Simulation summary

DFT-LDA run on tetragonal WO3 (P4/nmm), neutral O vacancy (V_O) (next to 1 W), simulation box of 32 atoms (remark: doubtful) finished: net spin moment of the cell = 0.477 μB, largest spin moment on one atom = 0.114 μB
TPSS run on ZnS (R3m), As substituting for S (site 1 of 3), 1 in 12 (remark: doubtful: the moment doesn't fit the electron count, so bands are partly filled on this k-mesh) finished: net spin moment of the cell = 0.556 μB, largest spin moment on one atom = 0.149 μB
revPBE run on rhombohedral MgB2TiO6 (R-3), Cu atom occupying a Mg lattice site (Cu_Mg), 25% Cu substitution finished: net spin moment of the cell = 1 μB, largest spin moment on one atom = 0.628 μB
GGA-PBE run on pyrargyrite Ag3SbS3, Si atom occupying a Sb lattice site (Si_Sb), 1-in-4 replacement (remark: doubtful: the moment doesn't fit the electron count, so bands are partly filled on this k-mesh) finished: net spin moment of the cell = 0.777 μB, largest spin moment on one atom = 0.211 μB
GGA-PBE run on Ge3Si3N8 (Pm), Ga substituting for Ge (site 2 of 3), 1 in 6 (remark: doubtful: the moment doesn't fit the electron count, so bands are partly filled on this k-mesh) finished: net spin moment of the cell = 0.700 μB, largest spin moment on one atom = 0.129 μB
GGA-PBEsol run on BaNa2S2 (P-3m1), As substituting for S, 1 in 12 finished: net spin moment of the cell = 1 μB, largest spin moment on one atom = 0.309 μB
GGA-PBEsol run on MgZn3Cl8 (P1), S substituting for Cl (site 4 of 8), 1 in 16 finished: net spin moment of the cell = 0.999 μB, largest spin moment on one atom = 0.507 μB
vdW-DF-C09 run on trigonal NaAgCl2 (P3m1), Cd atom occupying a Na lattice site (Cd_Na) (site 2 of 3), 16.7% Cd substitution (remark: doubtful) finished: net spin moment of the cell = 0.221 μB, largest spin moment on one atom = 0.115 μB
GGA-PBEsol run on rhombohedral NiO (R-3m), Ga atom occupying a Ni lattice site (Ga_Ni), 1-in-14 replacement (remark: doubtful: the moment doesn't fit the electron count, so bands are partly filled on this k-mesh) finished: net spin moment of the cell = 1.456 μB, largest spin moment on one atom = 1.286 μB
GGA-PBEsol run on monoclinic Li2GaAlO4 (C2/m), Cd atom occupying a Ga lattice site (Cd_Ga), 1-in-4 replacement finished: net spin moment of the cell = 1 μB, largest spin moment on one atom = 0.129 μB
GGA-PBEsol run on beta-Ga2O3 (C2/m), Hg atom occupying a Ga lattice site (Hg_Ga) (4-fold site), 8.33% Hg substitution finished: net spin moment of the cell = 1 μB, largest spin moment on one atom = 0.181 μB
GGA-PBEsol run on monoclinic SnGeSiN4 (Pm), neutral Sn vacancy (V_Sn) (site 1 of 2), simulation box of 28 atoms finished: net spin moment of the cell = 4 μB, largest spin moment on one atom = 0.869 μB